DFT results

substrate-free film of 7 cation layers cut parallel to (0001) from a wurtzite-type GaN crystal (P63mc), 2×2 cell (35 Å²), OH⁻ on the +P face and H⁺ on the −P face, 3 each, 1 Sc-for-Ga substitution(s) in the outermost cation layer at the −P surface
functional: PBEsol on r2SCAN+rVV10 geometries
remark: the same calculation in r2SCAN+rVV10 missed its lab check
E_seg relative to the middle of the film (negative means favorable): 0.062 eV per Sc

substrate-free film of 6 cation layers cut parallel to (101̄0) from a wurtzite-type AlN crystal (P63mc), 3×2 cell, bare, 1 Sc_Al per 92 Å² cell, dopants in the outermost cation layer
functional: one-shot HSE06 on r2SCAN+rVV10 orbitals and geometries
remark: the same calculation in r2SCAN+rVV10 missed its lab check
E_seg relative to the middle of the film (negative means favorable): -1.085 eV per Sc